First-principles data

Within HSE06, O-deficient site (V_O) with added N close to the a-Al2O3/a-InGaZn4O7 interface (z = 6.4 Å into amorphous InGaZn4O7, with z = 0 at interface 1) (remark: one site in one model) is found to have a total spin magnetization in charge state 0 of 1 μ_B, a N–Ga bond length, the shortest bond of the N atom, in charge state 0 of 1.984 Å, an IAO partial charge on N (charge state 0) of -0.82 e and a maximum Hirshfeld spin moment on a single atom (N), charge state 0 of 0.68 μ_B. Within HSE06, Nb on Si's site in diamond cubic Si (Fd-3m) (charge 0, spin 1/2, about D2d symmetry) is found to have a total spin population on the Nb atoms of 0.83 electrons and a total spin population on the Si atoms of 0.17 electrons.